Computed values

(100) Co2Cu5 surface (space group C2/m, No. 12), 4.1 Å thick film by EAM (force field) => E_surf 1.81 J/m^2